First-principles data

According to PET-OMat-S (machine-learned potential), rhombohedral Fe₃CoNi₄ (#160) has an elastic constant C44 of 43.53 GPa and a Poisson's ratio (Hill average) of 0.035.

At the PET-OMat-S (machine-learned potential) level, Y2Fe3Si (P63/mmc) shows an elastic constant C44 of 43.32 GPa, a Poisson's ratio (Hill average) of 0.228, a longitudinal speed of sound in a polycrystal of 4.785 km/s, a transverse speed of sound in a polycrystal of 2.839 km/s and an elastic Debye temperature of 372.8 K.

At the MACE-MPA-0 (machine-learned potential) level, YScIr (P-62m) shows an elastic constant C44 of 42.51 GPa, a Poisson's ratio (Hill average) of 0.365, a longitudinal speed of sound in a polycrystal of 3.977 km/s, a transverse speed of sound in a polycrystal of 1.835 km/s and an elastic Debye temperature of 219.7 K.

At the MACE-MPA-0 (machine-learned potential) level, Hf2PdNiSi2 (R3m) shows an elastic constant C44 of 55.39 GPa, a Poisson's ratio (Hill average) of 0.338, a longitudinal speed of sound in a polycrystal of 4.955 km/s, a transverse speed of sound in a polycrystal of 2.451 km/s and an elastic Debye temperature of 317.1 K.

At the MACE-MPA-0 (machine-learned potential) level, rhombohedral SrPtAl₂ (#166) shows an elastic constant C44 of 21.71 GPa, a Poisson's ratio (Hill average) of 0.289, a longitudinal speed of sound in a polycrystal of 4.455 km/s, a transverse speed of sound in a polycrystal of 2.426 km/s and an elastic Debye temperature of 281.3 K.

At the EAM (force field) level, tetragonal FePtCu₂ (#119) shows an elastic constant C44 of 92.72 GPa, a Poisson's ratio (Hill average) of 0.373, a longitudinal speed of sound in a polycrystal of 4.023 km/s, a transverse speed of sound in a polycrystal of 1.811 km/s and an elastic Debye temperature of 266.1 K.

According to PET-OMat-S (machine-learned potential), Ru3IrCo3 (P3m1) has an elastic constant C44 of 108.4 GPa and a Poisson's ratio (Hill average) of 0.270.

At the PET-MAD-S 1.6 (machine-learned potential) level, tetragonal SrRuRhP₂ (#119) shows an elastic constant C44 of 11.45 GPa, a Poisson's ratio (Hill average) of 0.328, a longitudinal speed of sound in a polycrystal of 4.728 km/s, a transverse speed of sound in a polycrystal of 2.394 km/s and an elastic Debye temperature of 300.4 K.

According to DFT-LDA, cubic ZrMnCu₄ (#216) has an elastic constant C44 of 66.96 GPa, a highest zone-centre vibration of the computed cell of 360.9 cm⁻¹, a largest spin moment on one atom of 3.325 μB, a magnetocrystalline anisotropy (positive for an easy axis) of 0.000 meV/atom, a magnetocrystalline anisotropy per volume (positive for an easy axis) of 0.000 MJ/m³ and an orbital moment of the most magnetic element of 0.036 μB.

According to SevenNet-l3i5 (machine-learned potential), rhombohedral GaGeSb (#166) has an elastic constant C44 of 17.33 GPa, a Poisson's ratio (Hill average) of 0.320, a Vickers hardness (empirical estimate) of 2.678 GPa, a longitudinal speed of sound in a polycrystal of 3.549 km/s, a transverse speed of sound in a polycrystal of 1.828 km/s and an elastic Debye temperature of 201.8 K.

At the PET-MAD-S 1.6 (machine-learned potential) level, tetragonal CaRh₂Al₂ (#127) shows an elastic constant C44 of 32.22 GPa, a Poisson's ratio (Hill average) of 0.323, a longitudinal speed of sound in a polycrystal of 5.577 km/s, a transverse speed of sound in a polycrystal of 2.849 km/s and an elastic Debye temperature of 376.4 K.

According to PET-OMat-S (machine-learned potential), SnSiCo6Ge4 (P6/mmm) has an elastic constant C44 of 83.36 GPa, a highest zone-centre vibration of the computed cell of 368.6 cm⁻¹, a Poisson's ratio (Hill average) of 0.261, a longitudinal speed of sound in a polycrystal of 6.050 km/s, a transverse speed of sound in a polycrystal of 3.441 km/s and an elastic Debye temperature of 470.4 K.

At the CHGNet 0.3.0 (machine-learned potential) level, ScMoO2 (R-3m) shows an elastic constant C44 of 13.90 GPa, a Poisson's ratio (Hill average) of 0.347, a longitudinal speed of sound in a polycrystal of 5.291 km/s, a transverse speed of sound in a polycrystal of 2.562 km/s and an elastic Debye temperature of 349.8 K.

According to PET-OMat-S (machine-learned potential), tetragonal Hf₅MoSi₄ (#83) has an elastic constant C44 of 124.2 GPa, a Poisson's ratio (Hill average) of 0.224, a longitudinal speed of sound in a polycrystal of 5.338 km/s, a transverse speed of sound in a polycrystal of 3.184 km/s and an elastic Debye temperature of 404.9 K.

At the SevenNet-0 (machine-learned potential) level, rhombohedral Sc₄RhAu₂Ag (#166) shows an elastic constant C44 of 9.79 GPa, a Poisson's ratio (Hill average) of 0.442, a longitudinal speed of sound in a polycrystal of 3.596 km/s, a transverse speed of sound in a polycrystal of 1.158 km/s and an elastic Debye temperature of 146.3 K.

According to MACE-MPA-0 (machine-learned potential), tetragonal MgYSn₂ (#139) has an elastic constant C44 of 7.14 GPa and a Poisson's ratio (Hill average) of 0.389.

At the PET-OMat-S (machine-learned potential) level, tetragonal Co₂PtPdSi₂ (#99) shows an elastic constant C44 of 52.62 GPa and a Poisson's ratio (Hill average) of 0.349.

According to PET-OMat-S (machine-learned potential), trigonal Ti₂Mo₅CrN₈ (#156) has an elastic constant C44 of 184.8 GPa and a Poisson's ratio (Hill average) of 0.251.

According to r²SCAN, trigonal Cd₆SSe₅ (#157) has an elastic constant C44 of 13.07 GPa, a Poisson's ratio (Hill average) of 0.370, a longitudinal speed of sound in a polycrystal of 3.695 km/s, a transverse speed of sound in a polycrystal of 1.679 km/s and an elastic Debye temperature of 184.9 K.

At the PET-OMAD-S+D3(BJ) (machine-learned potential) level, rhombohedral In₆PAs₅ (#146) shows an elastic constant C44 of 21.70 GPa, a Poisson's ratio (Hill average) of 0.319, a Vickers hardness (empirical estimate) of 3.766 GPa, a longitudinal speed of sound in a polycrystal of 4.083 km/s, a transverse speed of sound in a polycrystal of 2.104 km/s and an elastic Debye temperature of 234.2 K.

According to PET-OMat-S (machine-learned potential), tetragonal Nb₄VRu (#123) has an elastic constant C44 of 26.93 GPa, a Poisson's ratio (Hill average) of 0.402, a longitudinal speed of sound in a polycrystal of 5.322 km/s, a transverse speed of sound in a polycrystal of 2.157 km/s and an elastic Debye temperature of 284.0 K.

At the MACE-MPA-0+D3(BJ) (machine-learned potential) level, SiS2 (P42/nmc) shows an elastic constant C44 of 11.77 GPa and a Poisson's ratio (Hill average) of 0.266.

At the PET-MAD-S 1.6 (machine-learned potential) level, rhombohedral Sr₄In₂Ga (#166) shows an elastic constant C44 of 19.07 GPa, a Poisson's ratio (Hill average) of 0.186, a longitudinal speed of sound in a polycrystal of 3.523 km/s, a transverse speed of sound in a polycrystal of 2.187 km/s and an elastic Debye temperature of 216.1 K.

According to PET-OMat-S (machine-learned potential), tetragonal SrCa₅Zn₄ (#123) has an elastic constant C44 of 16.90 GPa, a Poisson's ratio (Hill average) of 0.221, a longitudinal speed of sound in a polycrystal of 3.852 km/s, a transverse speed of sound in a polycrystal of 2.305 km/s and an elastic Debye temperature of 246.2 K.